Calculated properties

When γ-InSe (R3m) doped with Cl on 3.12% of the Se sites (5.3×10²⁰ cm⁻³) (bulk layered crystal, periodic array of neutral dopants, site beside 3 In (in its layer's upper half, along z), at the undoped r2SCAN+rVV10 lattice) is calculated with r2SCAN on r2SCAN+rVV10 geometries (remark: not checked against measurements), the difference in Fermi level depth in the conduction band (with SOC minus without, undoped host, rigid bands, equal electron count) is -0.004 eV. When BP (space group F-43m) doped with 6.7×10²⁰ cm⁻³ Ge occupying 1.56% of the P sublattice (periodically repeated neutral dopants, lattice constants fixed at the undoped r2SCAN values) is calculated with r2SCAN (remark: not checked against measurements), the spin–orbit coupling (SOC) contribution to the depth of E_F below the valence band top for the pure host with rigid bands at the same hole density is 0.013 eV. When V-substituted 2H-WSe2 (P63/mmc, 12.5% of the W sublattice, 2.0×10²¹ dopants/cm³) (bulk layered solid, periodic dopant array in the neutral charge state, lattice constrained to that of the undoped solid (r2SCAN+rVV10)) is calculated with r2SCAN on r2SCAN+rVV10 geometries (remark: not checked against measurements), the spin–orbit coupling (SOC) contribution to the depth of E_F below the valence band top for the pure host with rigid bands at the same hole density is -0.028 eV. We ran r2SCAN on r2SCAN+rVV10 geometries on 2H-WSe2 (space group P63/mmc) with Sb replacing 2.08% of the Se atoms (6.7×10²⁰ cm⁻³) (bulk layered solid, periodic dopant array in the neutral charge state, lattice constrained to that of the undoped solid (r2SCAN+rVV10)) (remark: not checked against measurements) and found that its spin–orbit coupling (SOC) contribution to the depth of E_F below the valence band top for the pure host with rigid bands at the same hole density is -0.056 eV. We ran r2SCAN on GaAlAs2:Be (P-4m2, 12.5% of Al sites, [Be] = 1.4×10²¹ cm⁻³) (ordered alloy, periodic dopants in charge state q = 0, undoped lattice parameters from r2SCAN) (remark: not checked against measurements) and found that its spin–orbit coupling (SOC) contribution to the depth of E_F below the valence band top for the pure host with rigid bands at the same hole density is 0.094 eV. We ran r2SCAN on diamond-structure Si (Fd-3m) in which Zn replaces 1.56% of the atoms (N_Zn = 7.7×10²⁰ cm⁻³) (periodically repeated neutral dopants, lattice constants fixed at the undoped r2SCAN values) (remark: not checked against measurements) and found that its spin–orbit coupling (SOC) contribution to the depth of E_F below the valence band top for the pure host with rigid bands at the same hole density is 0.015 eV. We ran r2SCAN on Si-doped MgZnO2 (Pmc2₁), 6.25% Si_Zn, 1.3×10²¹ cm⁻³ (ordered alloy, periodic dopants in charge state q = 0, undoped lattice parameters from r2SCAN) (remark: not checked against measurements) and found that its difference in Fermi level depth in the conduction band (with SOC minus without, undoped host, rigid bands, equal electron count) is -0.001 eV. When AlP (space group F-43m) doped with 3.8×10²⁰ cm⁻³ S occupying 1.56% of the P sublattice (periodically repeated neutral dopants, lattice constants fixed at the undoped r2SCAN values) is calculated with r2SCAN (remark: not checked against measurements), the difference in Fermi level depth in the conduction band (with SOC minus without, undoped host, rigid bands, equal electron count) is 0.000 eV.